Relaxed structures from a DFT study of Cr on Si's site at the C core of the basal 30° Shockley partial in SiC (P63mc)

They can include metastable forms and reference structures, such as a clean host or a free molecule. Learned potentials proposed many of the starting structures, and made any amorphous part.

The defect in the dipole's cell (C448CrSi447, charge -1, net moment 3 μB), relaxed in r2SCAN:
896
Lattice="19.1785 -20.1684 -0.681 18.2296 20.1684 0.7312 0 0 12.3107" pbc="T T T"
Si 11.845 0.233 0.047
Si 20.816 -2.199 0.129
C 15.388 -0.335 0.073
C 17.269 -17.957 0.193
Si 20.834 -17.331 0.197
C 20.885 -15.441 0.25
C 20.898 -5.353 0.241
Si 19.104 -4.728 0.228
C 19.054 -2.835 0.155
C 24.433 -2.8 0.183
Si 15.486 -2.222 0.193
Si 26.208 -2.137 0.195
C 15.552 -15.435 0.286
Si 19.113 -14.808 0.261
C 19.14 -12.913 0.291
C 24.5 -12.925 0.313
Si 15.585 -12.288 0.326
Si 20.925 -12.289 0.292
C 15.593 -10.406 0.327
C 20.932 -10.398 0.302
Si 17.37 -9.773 0.303
Si 22.714 -9.762 0.323
C 17.364 -7.882 0.285
C 22.706 -7.86 0.316
Si 15.584 -7.263 0.301
Si 20.918 -7.243 0.283
C 15.566 -5.383 0.274
Si 13.785 -4.765 0.323
Si 24.473 -4.696 0.276
C 13.749 -2.888 0.295
C 13.805 -12.905 0.366
C 10.257 -10.393 0.431
C 26.287 -10.402 0.382
Si 12.037 -9.775 0.379
Si 28.071 -9.768 0.447
C 12.034 -7.897 0.362
Si 10.253 -7.289 0.428
Si 26.285 -7.211 0.39
C 10.247 -5.424 0.44
C 26.281 -5.298 0.357
Si 10.246 -2.341 0.394
C 28.067 -7.854 0.474
Si 8.477 -4.791 0.51
Si 29.896 -4.699 0.542
C 31.674 -5.35 0.596
C 8.477 -2.919 0.559
C 29.941 -2.801 0.603
Si 8.65 0.236 0.643
C 3.219 -2.844 0.673
Si 4.999 -2.219 0.661
Si 31.754 -2.192 0.69
C 5.064 -0.325 0.763
C 31.88 -0.297 0.837
Si 3.321 0.314 0.785
Si 35.421 0.321 0.839
Si 30.142 0.344 0.91
C 3.422 2.205 0.875
Si 7.049 2.787 0.939
C 8.84 2.113 0.991
C 30.202 2.242 1.025
Si 33.739 2.845 0.962
C 7.087 4.687 0.995
Si 5.303 5.339 0.964
Si 7.112 7.861 1.038
Si 28.48 2.971 1.142
Si 10.697 5.292 1.113
Si 32.017 5.374 1.07
C 10.689 7.212 1.118
C 12.494 4.678 1.242
C 28.49 4.827 1.164
Si 26.709 5.42 1.24
C 26.708 7.296 1.233
Si 12.472 7.85 1.197
Si 28.487 7.904 1.175
C 12.464 9.754 1.21
Si 24.927 10.399 1.232
C 24.929 12.279 1.23
Si 12.473 12.923 1.246
C 24.999 2.252 1.313
Si 12.515 2.772 1.326
C 17.865 4.725 1.349
C 23.182 4.753 1.319
Si 16.073 5.344 1.314
Si 21.403 5.372 1.338
C 16.052 7.244 1.274
C 21.384 7.264 1.306
Si 17.826 7.874 1.298
Si 23.153 7.896 1.284
C 17.818 9.765 1.29
C 23.15 9.776 1.268
Si 14.248 10.389 1.257
Si 19.597 10.398 1.292
C 14.253 12.291 1.28
C 19.604 12.292 1.302
Si 17.828 12.915 1.309
Si 23.16 12.909 1.275
C 17.853 14.805 1.341
C 23.174 14.791 1.309
Si 16.082 15.438 1.339
Si 21.412 15.432 1.343
Si 25.073 0.353 1.434
C 14.336 2.184 1.407
C 19.706 2.215 1.421
Si 17.913 2.833 1.415
Si 23.223 2.865 1.368
C 16.133 17.334 1.401
Si 17.924 17.964 1.42
C 23.344 -0.297 1.522
Si 19.805 0.32 1.527
C 18.002 19.86 1.498
C 18.06 -0.323 1.564
Si 14.444 0.288 1.588
C 19.929 -17.958 1.722
Si 18.166 -17.328 1.74
C 16.398 -2.849 1.731
C 21.732 -2.823 1.691
Si 18.15 -2.21 1.682
Si 23.501 -2.181 1.686
C 12.664 -0.36 1.702
C 18.214 -15.439 1.794
Si 16.446 -14.805 1.825
Si 21.792 -14.814 1.798
C 21.818 -12.915 1.828
Si 18.251 -12.29 1.835
Si 23.606 -12.293 1.85
C 18.26 -10.403 1.841
Si 20.039 -9.767 1.838
C 14.696 -7.886 1.85
C 20.031 -7.872 1.824
Si 18.248 -7.253 1.817
C 18.228 -5.366 1.78
C 23.582 -5.334 1.818
Si 16.442 -4.74 1.793
Si 21.782 -4.717 1.773
C 27.208 -2.72 1.814
Si 12.832 -2.24 1.818
C 16.47 -12.914 1.856
Si 12.924 -12.276 1.916
C 12.928 -10.4 1.91
C 23.609 -10.395 1.868
Si 14.703 -9.773 1.869
Si 25.394 -9.759 1.911
C 25.388 -7.847 1.918
Si 12.914 -7.271 1.89
Si 23.597 -7.229 1.859
C 12.897 -5.392 1.877
Si 27.191 -4.654 1.902
Si 9.364 -9.776 1.98
C 9.362 -7.903 1.972
Si 7.59 -7.278 2.031
Si 28.966 -7.223 2.031
C 28.976 -5.317 2.049
Si 11.118 -4.769 1.962
C 11.075 -2.857 1.987
C 7.596 -5.406 2.059
Si 5.839 -4.75 2.115
Si 7.661 -2.262 2.137
Si 29.052 -2.159 2.143
Si 32.582 -4.722 2.159
C 5.871 -2.858 2.176
C 32.633 -2.825 2.228
Si 2.349 -2.208 2.223
C 7.801 -0.369 2.229
Si 34.433 -2.201 2.268
C 2.416 -0.313 2.301
Si 0.666 0.319 2.321
Si 6.016 0.288 2.294
Si 27.635 0.55 2.347
C 34.521 -0.306 2.367
Si 32.763 0.329 2.403
C 6.12 2.177 2.447
Si 4.343 2.821 2.432
C 29.274 -0.293 2.454
C 32.845 2.219 2.496
C 4.392 4.715 2.487
Si 9.78 2.724 2.613
Si 31.092 2.861 2.566
C 9.79 4.647 2.619
C 31.125 4.749 2.615
Si 8.001 5.309 2.556
C 8.007 7.224 2.582
Si 9.793 7.849 2.647
C 27.62 2.369 2.705
Si 29.37 5.418 2.695
C 13.375 7.231 2.749
C 29.376 7.294 2.706
C 9.786 9.757 2.675
Si 11.569 10.393 2.74
Si 25.851 2.918 2.823
C 25.827 4.791 2.797
Si 13.393 5.325 2.782
Si 24.053 5.396 2.843
C 18.721 7.255 2.844
C 24.043 7.281 2.82
Si 15.153 7.864 2.801
Si 20.493 7.884 2.843
Si 25.817 7.903 2.779
C 15.144 9.759 2.802
C 20.486 9.77 2.829
C 25.815 9.775 2.763
Si 16.925 10.393 2.826
Si 22.262 10.402 2.812
C 11.569 12.302 2.769
C 16.932 12.291 2.842
C 22.268 12.29 2.816
Si 15.153 12.915 2.829
Si 20.497 12.915 2.842
C 11.604 2.134 2.876
C 22.357 2.23 2.926
Si 15.235 2.819 2.933
Si 20.576 2.847 2.945
C 15.191 4.713 2.854
C 20.528 4.736 2.888
Si 18.744 5.359 2.881
C 15.179 14.808 2.862
C 20.517 14.802 2.875
Si 18.751 15.436 2.891
C 18.795 17.33 2.949
C 26.055 -0.247 2.988
Si 22.446 0.335 3.041
C 17.039 2.205 2.964
C 15.411 -0.337 3.118
C 20.703 -0.311 3.085
Si 17.151 0.308 3.078
C 19.054 -2.835 3.235
Si 20.815 -2.198 3.209
C 17.269 -17.957 3.27
Si 20.835 -17.332 3.273
C 20.886 -15.441 3.327
Si 19.113 -14.809 3.338
C 15.566 -5.38 3.349
C 20.897 -5.354 3.32
Si 19.105 -4.728 3.307
C 13.749 -2.874 3.341
C 24.449 -2.787 3.259
Si 15.494 -2.223 3.256
Si 26.236 -2.117 3.278
Si 11.796 0.249 3.284
C 15.552 -15.435 3.363
C 13.806 -12.905 3.444
C 19.14 -12.914 3.369
C 24.498 -12.922 3.39
Si 15.585 -12.288 3.403
Si 20.925 -12.289 3.369
C 15.593 -10.406 3.402
C 20.932 -10.398 3.38
Si 17.369 -9.772 3.38
Si 22.714 -9.763 3.4
C 12.033 -7.897 3.44
C 17.363 -7.881 3.361
C 22.706 -7.862 3.394
Si 15.583 -7.261 3.378
Si 20.918 -7.244 3.361
C 26.283 -5.298 3.433
Si 13.785 -4.76 3.391
Si 24.479 -4.689 3.354
C 10.256 -10.392 3.511
C 26.287 -10.401 3.459
Si 12.037 -9.776 3.456
Si 28.071 -9.767 3.524
Si 10.253 -7.289 3.496
Si 26.285 -7.21 3.466
C 10.248 -5.422 3.509
C 28.067 -7.853 3.551
Si 8.479 -4.791 3.598
Si 29.894 -4.7 3.625
Si 10.234 -2.32 3.619
C 31.673 -5.35 3.674
C 8.475 -2.92 3.663
C 3.219 -2.844 3.745
C 29.936 -2.803 3.693
Si 5 -2.22 3.732
Si 31.749 -2.187 3.774
C 5.077 -0.325 3.808
Si 3.328 0.313 3.843
C 31.86 -0.293 3.933
Si 8.593 0.261 3.858
Si 35.423 0.321 3.918
Si 30.102 0.352 4.005
C 3.425 2.204 3.95
Si 7.037 2.803 4.023
Si 33.74 2.846 4.039
Si 5.3 5.344 4.042
C 8.81 2.14 4.082
C 30.205 2.24 4.109
C 7.08 4.697 4.073
Si 32.018 5.374 4.148
Si 7.111 7.861 4.116
C 10.219 -0.507 4.162
Si 28.474 2.927 4.229
C 28.486 4.802 4.245
Si 10.7 5.297 4.188
C 10.69 7.216 4.194
C 12.504 4.693 4.311
Si 26.711 5.415 4.319
C 26.709 7.293 4.311
Si 12.474 7.854 4.273
Si 28.487 7.906 4.253
C 12.465 9.757 4.287
C 23.15 9.776 4.345
Si 14.249 10.39 4.335
Si 24.927 10.4 4.309
C 24.929 12.28 4.309
Si 12.473 12.923 4.323
C 24.998 2.262 4.388
Si 12.537 2.797 4.402
Si 23.223 2.866 4.444
C 17.866 4.726 4.427
C 23.182 4.754 4.397
Si 16.075 5.348 4.392
Si 21.403 5.372 4.415
C 16.053 7.247 4.352
C 21.384 7.265 4.384
Si 17.827 7.875 4.376
Si 23.153 7.896 4.361
C 17.819 9.766 4.367
Si 19.597 10.399 4.37
C 14.254 12.292 4.358
C 19.604 12.293 4.38
Si 17.829 12.915 4.387
Si 23.16 12.909 4.352
C 17.854 14.805 4.42
C 23.174 14.792 4.383
Si 16.083 15.438 4.417
Si 21.412 15.432 4.419
Si 25.112 0.37 4.496
C 14.36 2.193 4.477
C 19.707 2.216 4.499
Si 17.915 2.835 4.494
C 16.133 17.334 4.479
Si 17.924 17.964 4.499
C 18.053 -0.32 4.643
C 23.364 -0.288 4.583
Si 14.541 0.295 4.647
Si 19.801 0.32 4.606
C 18.002 19.859 4.579
C 12.851 -0.366 4.721
C 19.933 -17.96 4.8
Si 18.168 -17.33 4.818
C 16.389 -2.844 4.808
C 21.735 -2.819 4.767
Si 18.145 -2.208 4.76
Si 23.505 -2.173 4.759
C 18.215 -15.44 4.872
Si 16.446 -14.805 4.903
Si 21.789 -14.811 4.876
C 16.47 -12.913 4.934
C 21.816 -12.913 4.906
Si 18.251 -12.289 4.913
Si 23.606 -12.293 4.928
C 18.259 -10.402 4.918
C 23.609 -10.395 4.946
Si 14.707 -9.777 4.947
Si 20.038 -9.767 4.916
C 14.706 -7.895 4.927
C 20.03 -7.872 4.902
Si 18.246 -7.252 4.895
Si 23.598 -7.229 4.935
C 18.224 -5.365 4.858
C 23.584 -5.334 4.892
Si 16.437 -4.736 4.872
Si 21.784 -4.715 4.85
C 27.198 -2.73 4.896
Si 12.881 -2.255 4.887
Si 12.924 -12.274 4.993
C 12.929 -10.398 4.988
Si 25.394 -9.758 4.989
C 25.388 -7.845 4.995
Si 12.93 -7.285 4.966
C 12.929 -5.421 4.952
Si 11.157 -4.833 5.033
Si 27.189 -4.657 4.98
C 11.172 -3.005 5.043
Si 9.366 -9.77 5.059
C 9.365 -7.891 5.051
Si 7.589 -7.276 5.11
Si 28.965 -7.225 5.109
C 7.592 -5.405 5.138
C 28.974 -5.321 5.128
Si 5.832 -4.754 5.193
Si 32.584 -4.723 5.236
Si 7.608 -2.248 5.216
Si 29.023 -2.148 5.222
C 5.846 -2.868 5.255
C 32.637 -2.828 5.303
Si 2.357 -2.208 5.301
Si 34.435 -2.201 5.344
C 7.619 -0.356 5.317
C 2.438 -0.312 5.379
C 34.527 -0.306 5.442
Si 0.676 0.318 5.398
Si 5.933 0.305 5.381
C 29.162 -0.262 5.515
Si 32.774 0.331 5.472
C 6.098 2.192 5.526
Si 4.334 2.833 5.511
C 32.848 2.22 5.574
Si 31.096 2.863 5.641
C 4.386 4.722 5.565
Si 8.004 5.311 5.633
Si 9.805 2.74 5.678
C 9.796 4.658 5.694
C 31.126 4.751 5.692
C 8.007 7.226 5.66
Si 9.793 7.851 5.725
C 27.591 2.372 5.778
Si 29.371 5.42 5.764
C 13.376 7.24 5.825
C 29.377 7.296 5.78
C 9.787 9.759 5.752
C 25.816 9.778 5.84
Si 11.57 10.393 5.818
C 11.57 12.302 5.847
C 10.258 -0.503 5.903
C 11.642 2.162 5.922
Si 25.837 2.928 5.898
C 15.192 4.719 5.932
C 25.821 4.797 5.877
Si 13.395 5.337 5.86
Si 24.05 5.4 5.921
C 18.721 7.255 5.922
C 24.042 7.284 5.898
Si 15.154 7.867 5.879
Si 20.493 7.884 5.921
Si 25.817 7.904 5.855
C 15.145 9.762 5.88
C 20.487 9.771 5.907
Si 16.926 10.394 5.904
Si 22.263 10.403 5.889
C 16.933 12.292 5.92
C 22.269 12.292 5.894
Si 15.154 12.915 5.907
Si 20.497 12.916 5.92
C 15.18 14.807 5.94
C 25.948 -0.284 6.045
C 17.041 2.209 6.044
C 22.361 2.23 6.004
Si 15.236 2.826 6.015
Si 20.577 2.846 6.024
C 20.528 4.736 5.966
Si 18.744 5.359 5.96
C 20.519 14.803 5.953
Si 18.752 15.437 5.969
C 18.799 17.332 6.028
Si 22.457 0.336 6.111
Si 27.59 0.554 6.141
C 15.421 -0.325 6.217
C 20.709 -0.31 6.161
Si 11.9 0.27 6.189
Si 17.154 0.312 6.17
C 17.269 -17.957 6.348
C 19.054 -2.833 6.312
C 24.433 -2.799 6.338
Si 15.494 -2.212 6.345
Si 20.817 -2.198 6.286
Si 20.836 -17.332 6.352
C 15.552 -15.435 6.442
C 20.886 -15.442 6.405
Si 19.113 -14.809 6.416
C 19.14 -12.913 6.447
Si 20.925 -12.289 6.447
C 17.363 -7.88 6.44
Si 20.918 -7.243 6.438
C 15.565 -5.377 6.429
C 20.898 -5.353 6.396
Si 19.105 -4.727 6.384
Si 24.473 -4.695 6.432
C 13.75 -2.866 6.434
Si 26.208 -2.137 6.35
C 13.806 -12.905 6.522
C 24.5 -12.924 6.468
Si 15.585 -12.288 6.482
C 15.593 -10.404 6.483
C 20.932 -10.398 6.458
C 26.287 -10.4 6.537
Si 12.037 -9.773 6.535
Si 17.369 -9.771 6.458
Si 22.714 -9.761 6.478
C 12.033 -7.893 6.518
C 22.706 -7.86 6.471
Si 15.582 -7.259 6.456
Si 26.285 -7.21 6.545
C 26.281 -5.298 6.512
Si 13.784 -4.749 6.472
Si 10.26 -2.3 6.514
C 10.258 -10.392 6.587
Si 28.071 -9.767 6.603
C 28.067 -7.854 6.63
Si 10.255 -7.279 6.583
C 10.253 -5.407 6.593
Si 8.484 -4.779 6.664
Si 29.896 -4.699 6.697
C 8.493 -2.902 6.707
C 31.674 -5.35 6.751
C 3.223 -2.843 6.828
C 29.94 -2.801 6.758
Si 5.004 -2.219 6.818
Si 31.754 -2.192 6.845
Si 8.684 0.255 6.763
C 5.08 -0.325 6.919
Si 3.331 0.313 6.941
C 31.88 -0.297 6.992
Si 35.421 0.321 6.995
C 3.425 2.204 7.031
Si 30.142 0.344 7.065
C 8.842 2.126 7.135
Si 7.053 2.791 7.091
Si 33.739 2.845 7.117
C 7.087 4.69 7.148
Si 5.303 5.34 7.119
C 30.202 2.242 7.181
Si 32.017 5.374 7.226
Si 7.111 7.863 7.193
Si 28.48 2.971 7.297
C 28.49 4.827 7.319
Si 10.699 5.303 7.269
C 10.688 7.22 7.272
Si 28.488 7.905 7.33
C 12.503 4.71 7.383
Si 26.709 5.42 7.396
C 16.052 7.248 7.431
C 26.708 7.297 7.388
Si 12.473 7.853 7.352
Si 23.153 7.897 7.439
C 12.465 9.757 7.366
C 17.818 9.766 7.445
C 23.15 9.776 7.423
Si 14.249 10.39 7.413
Si 19.597 10.399 7.448
Si 24.927 10.4 7.387
C 14.254 12.292 7.436
C 24.929 12.28 7.386
Si 12.473 12.923 7.401
Si 23.16 12.91 7.431
C 24.998 2.252 7.469
Si 12.52 2.81 7.473
Si 23.222 2.865 7.524
C 17.865 4.727 7.506
C 23.182 4.753 7.475
Si 16.073 5.348 7.473
Si 21.402 5.372 7.494
C 21.384 7.264 7.462
Si 17.826 7.875 7.455
C 19.604 12.293 7.458
Si 17.828 12.915 7.465
C 17.853 14.805 7.497
C 23.176 14.793 7.465
Si 16.082 15.438 7.495
Si 21.413 15.433 7.498
Si 25.072 0.353 7.59
C 14.346 2.206 7.553
C 19.707 2.216 7.578
Si 17.914 2.835 7.574
C 16.133 17.334 7.557
Si 17.924 17.964 7.576
C 12.739 -0.334 7.743
C 18.06 -0.32 7.724
C 23.343 -0.297 7.679
Si 14.456 0.308 7.72
Si 19.804 0.32 7.686
C 18.002 19.859 7.655
C 21.731 -2.822 7.848
Si 18.147 -2.208 7.838
Si 23.5 -2.181 7.842
C 19.93 -17.959 7.877
Si 18.167 -17.329 7.895
C 18.215 -15.439 7.949
C 18.226 -5.365 7.935
Si 16.44 -4.736 7.949
Si 21.781 -4.717 7.929
C 16.395 -2.846 7.886
Si 16.446 -14.805 7.98
Si 21.793 -14.815 7.953
C 16.471 -12.913 8.011
C 21.818 -12.915 7.984
Si 18.252 -12.289 7.991
Si 23.606 -12.292 8.005
C 18.26 -10.402 7.996
C 23.609 -10.395 8.023
Si 14.702 -9.769 8.024
Si 20.038 -9.767 7.993
C 14.694 -7.88 8.005
C 20.031 -7.871 7.979
Si 12.912 -7.26 8.044
Si 18.247 -7.251 7.972
Si 23.597 -7.229 8.015
C 12.894 -5.376 8.028
C 23.582 -5.334 7.973
C 27.207 -2.72 7.97
Si 12.838 -2.185 7.966
Si 12.924 -12.275 8.071
C 12.928 -10.399 8.065
Si 9.365 -9.773 8.135
Si 25.394 -9.759 8.067
C 9.363 -7.899 8.125
C 25.388 -7.846 8.073
Si 11.118 -4.736 8.117
Si 27.191 -4.654 8.057
C 11.071 -2.8 8.137
Si 7.591 -7.274 8.185
Si 28.966 -7.223 8.187
C 7.6 -5.4 8.211
C 28.976 -5.317 8.205
Si 5.843 -4.746 8.27
Si 32.582 -4.722 8.314
C 5.882 -2.853 8.331
Si 7.679 -2.255 8.292
Si 29.052 -2.159 8.298
C 32.633 -2.825 8.383
Si 2.351 -2.207 8.377
Si 34.432 -2.201 8.423
C 7.851 -0.363 8.379
Si 6.042 0.289 8.448
C 2.42 -0.313 8.455
C 34.521 -0.306 8.522
Si 0.669 0.319 8.475
Si 27.635 0.55 8.502
C 29.274 -0.293 8.61
Si 32.762 0.329 8.558
C 6.127 2.178 8.601
Si 4.347 2.82 8.586
C 4.393 4.715 8.643
C 32.845 2.219 8.652
Si 31.092 2.861 8.722
Si 7.999 5.317 8.711
C 8.003 7.23 8.737
Si 9.788 2.738 8.754
C 9.78 4.664 8.771
C 31.125 4.749 8.771
Si 9.792 7.851 8.803
C 9.786 9.758 8.831
C 27.62 2.368 8.86
Si 13.389 5.327 8.94
Si 29.37 5.418 8.85
C 13.374 7.234 8.907
C 29.377 7.295 8.861
Si 25.817 7.904 8.934
C 25.816 9.777 8.918
Si 11.57 10.392 8.896
C 11.57 12.302 8.925
C 11.597 2.225 8.966
Si 25.851 2.918 8.979
C 15.189 4.714 9.012
C 20.527 4.736 9.044
C 25.827 4.791 8.953
Si 18.742 5.359 9.038
Si 24.053 5.397 8.998
C 18.721 7.255 9
C 24.043 7.282 8.976
Si 15.152 7.864 8.959
Si 20.492 7.884 8.999
C 15.144 9.76 8.958
C 20.486 9.77 8.985
Si 16.925 10.394 8.982
Si 22.262 10.403 8.967
C 16.932 12.292 8.998
C 22.268 12.291 8.972
Si 15.153 12.915 8.985
Si 20.497 12.915 8.998
C 15.179 14.808 9.018
C 20.518 14.802 9.03
Si 18.751 15.436 9.046
C 26.055 -0.247 9.144
C 17.035 2.206 9.121
C 22.356 2.23 9.082
Si 15.228 2.818 9.089
Si 20.574 2.847 9.103
C 18.796 17.33 9.105
C 20.7 -0.311 9.244
Si 17.137 0.309 9.238
Si 22.444 0.335 9.198
C 15.396 -0.334 9.273
C 17.269 -17.957 9.425
Si 20.837 -17.333 9.428
C 19.051 -2.834 9.392
C 24.449 -2.787 9.414
Si 15.483 -2.218 9.412
Si 20.813 -2.198 9.366
Si 26.236 -2.117 9.434
Cr 11.674 0.228 9.42
C 15.552 -15.435 9.518
C 20.887 -15.442 9.482
Si 19.114 -14.809 9.493
C 19.14 -12.914 9.524
C 24.497 -12.921 9.546
Si 20.925 -12.289 9.524
C 20.932 -10.398 9.535
Si 17.369 -9.771 9.535
C 17.362 -7.88 9.516
C 22.706 -7.861 9.549
Si 15.582 -7.259 9.533
Si 20.918 -7.243 9.517
C 15.563 -5.377 9.503
C 20.896 -5.353 9.475
Si 13.782 -4.75 9.543
Si 19.103 -4.727 9.463
Si 24.479 -4.689 9.509
C 13.739 -2.867 9.494
C 13.806 -12.905 9.599
Si 15.585 -12.288 9.557
C 15.593 -10.405 9.556
C 26.287 -10.4 9.615
Si 12.037 -9.773 9.61
Si 22.714 -9.762 9.556
C 12.034 -7.894 9.593
Si 10.255 -7.283 9.648
Si 26.285 -7.211 9.622
C 26.283 -5.298 9.588
C 10.257 -10.39 9.665
Si 28.071 -9.767 9.68
C 28.067 -7.854 9.707
C 10.25 -5.415 9.659
C 31.673 -5.35 9.829
Si 8.48 -4.787 9.752
Si 29.894 -4.7 9.78
C 8.476 -2.92 9.82
C 29.936 -2.803 9.848
Si 10.235 -2.293 9.815
C 3.223 -2.843 9.899
Si 5.006 -2.219 9.886
Si 31.749 -2.187 9.93
C 5.085 -0.324 9.958
Si 3.332 0.313 9.995
Si 8.611 0.268 10.045
C 31.86 -0.293 10.089
Si 35.423 0.321 10.072
C 3.427 2.204 10.105
Si 30.102 0.352 10.16
C 8.813 2.15 10.234
Si 7.04 2.805 10.177
Si 33.74 2.846 10.194
C 7.079 4.7 10.228
Si 5.3 5.345 10.198
C 30.205 2.24 10.265
Si 10.699 5.293 10.342
Si 32.018 5.374 10.303
Si 7.11 7.862 10.271
Si 28.474 2.927 10.384
C 28.486 4.802 10.4
C 10.689 7.214 10.35
Si 12.472 7.85 10.431
Si 28.487 7.907 10.408
C 12.464 9.755 10.444
C 10.17 -0.541 10.53
C 24.998 2.261 10.543
Si 12.513 2.764 10.528
C 12.499 4.684 10.47
Si 16.071 5.344 10.55
Si 26.712 5.415 10.474
C 16.051 7.244 10.509
C 21.384 7.265 10.539
C 26.709 7.294 10.466
Si 17.826 7.874 10.532
Si 23.153 7.897 10.516
C 17.818 9.765 10.523
C 23.15 9.776 10.5
Si 14.248 10.389 10.49
Si 19.596 10.398 10.525
Si 24.927 10.401 10.464
C 14.253 12.291 10.513
C 19.604 12.292 10.535
C 24.93 12.281 10.461
Si 12.473 12.923 10.479
Si 17.828 12.915 10.542
Si 23.161 12.911 10.506
C 23.176 14.793 10.537
C 14.342 2.179 10.629
Si 23.223 2.866 10.599
C 17.863 4.724 10.584
C 23.182 4.754 10.552
Si 21.403 5.373 10.571
C 17.854 14.805 10.575
Si 16.083 15.438 10.572
Si 21.413 15.433 10.573
C 16.134 17.334 10.634
C 23.364 -0.289 10.739
Si 25.112 0.37 10.651
C 19.702 2.215 10.656
Si 17.909 2.832 10.651
Si 17.924 17.964 10.653
C 18.003 19.859 10.733
C 18.04 -0.321 10.803
Si 14.486 0.277 10.794
Si 19.792 0.319 10.764
C 21.735 -2.82 10.922
Si 18.139 -2.209 10.916
Si 23.505 -2.174 10.914
C 19.933 -17.96 10.954
Si 18.168 -17.33 10.973
C 18.215 -15.44 11.027
Si 21.789 -14.81 11.032
Si 18.245 -7.252 11.05
C 18.223 -5.365 11.013
C 23.583 -5.334 11.047
Si 16.434 -4.737 11.027
Si 21.784 -4.716 11.005
C 16.383 -2.845 10.965
C 12.828 -0.435 10.967
Si 16.446 -14.805 11.058
C 16.47 -12.913 11.089
C 21.816 -12.912 11.062
Si 12.924 -12.274 11.148
Si 18.251 -12.29 11.068
Si 23.605 -12.293 11.084
C 12.929 -10.398 11.142
C 18.259 -10.402 11.073
C 23.609 -10.395 11.101
Si 14.707 -9.777 11.102
Si 20.038 -9.767 11.071
Si 25.394 -9.758 11.145
C 14.707 -7.897 11.082
C 20.03 -7.872 11.057
Si 12.931 -7.286 11.121
Si 23.598 -7.229 11.091
C 12.929 -5.423 11.107
Si 27.189 -4.657 11.136
C 27.199 -2.731 11.051
Si 12.869 -2.277 11.062
Si 9.366 -9.77 11.212
C 9.366 -7.892 11.203
C 25.388 -7.846 11.151
Si 11.153 -4.843 11.192
C 11.163 -3.025 11.222
Si 7.589 -7.278 11.264
Si 28.965 -7.225 11.265
C 7.59 -5.409 11.291
C 28.974 -5.321 11.284
Si 5.832 -4.753 11.348
Si 32.584 -4.724 11.391
C 5.845 -2.868 11.411
Si 7.608 -2.246 11.373
Si 29.023 -2.148 11.377
C 32.638 -2.828 11.459
Si 2.357 -2.208 11.454
Si 34.435 -2.201 11.499
C 7.6 -0.351 11.489
C 2.437 -0.312 11.53
Si 5.923 0.308 11.54
C 34.527 -0.306 11.597
Si 0.676 0.318 11.552
Si 32.774 0.331 11.627
C 29.162 -0.262 11.67
C 6.098 2.194 11.681
C 32.848 2.22 11.729
Si 4.333 2.834 11.667
C 4.385 4.724 11.721
Si 9.798 2.731 11.835
Si 31.096 2.863 11.796
C 31.126 4.751 11.847
Si 8.004 5.309 11.788
C 8.007 7.224 11.815
C 27.591 2.372 11.933
C 9.794 4.651 11.852
Si 29.371 5.421 11.919
C 29.377 7.296 11.935
Si 9.793 7.848 11.88
C 9.787 9.757 11.909
C 25.822 4.797 12.032
Si 13.387 5.317 12.017
C 13.373 7.227 11.986
Si 15.151 7.862 12.036
Si 25.817 7.904 12.01
C 15.143 9.758 12.035
C 25.816 9.778 11.995
Si 11.569 10.392 11.974
Si 22.263 10.403 12.044
C 11.569 12.301 12.003
C 22.269 12.292 12.049
C 11.625 2.135 12.085
Si 25.837 2.928 12.053
C 15.186 4.707 12.09
C 20.528 4.735 12.121
Si 18.744 5.358 12.114
Si 24.05 5.4 12.076
C 18.722 7.255 12.077
C 24.042 7.284 12.053
Si 20.493 7.884 12.076
C 20.487 9.77 12.062
Si 16.925 10.392 12.059
C 16.932 12.291 12.075
Si 15.153 12.914 12.062
Si 20.497 12.916 12.075
C 15.18 14.807 12.095
C 20.519 14.803 12.108
Si 18.752 15.437 12.124
C 10.207 -0.549 12.181
C 25.949 -0.284 12.2
C 17.03 2.203 12.201
C 22.36 2.23 12.159
Si 15.221 2.81 12.165
Si 20.576 2.846 12.179
C 18.799 17.332 12.182
C 20.708 -0.312 12.315
Si 17.134 0.307 12.33
Si 22.456 0.335 12.265
Si 27.59 0.554 12.296
